DFT results

a regular Si-O bond near the interface of amorphous SiO2 on amorphous InGaZnO4 (model 2) (2.1 Å into the amorphous SiO2 from interface 1, total charge 0, reaction: Si-O + HCl → Si-Cl + H-O) was studied in HSE06 (remark: one path at one site in one model; may include a change elsewhere in the stack; not checked against measurements), where its energy of the initial state relative to the neutral site alone and HCl in the gas equals 1.18 eV, its energy of the transition state relative to the neutral site alone and HCl in the gas equals 2.71 eV and its energy of the final state relative to the neutral site alone and HCl in the gas equals 2.33 eV.